Calculated properties

Crystal & Symmetry & Method & Volume per atom [A^3/atom] \\
\hline
NdScSi & I4/mmm, no. 139 & r2SCAN+rVV10 & 24.2 \\
In7Y & P4/mmm, no. 123 & r2SCAN meta-GGA & 25.6 \\
GaLa5Te4 & I4/m, no. 87 & GGA-PBEsol & 32.2 \\
Li7NbO6 & P1, no. 1 & HSE06 hybrid DFT & 8.9 \\
CdCuGaS3 & C2221, no. 20 & HSE06 hybrid DFT & 21.0 \\
Mn12Ru17 & I-43m & r2SCAN meta-GGA & 13.3 \\
Er2H2In & I4/mmm, no. 139 & HSE06 hybrid DFT & 16.8 \\
Pd5CuIn2 & Pbam & revTPSS & 15.3 \\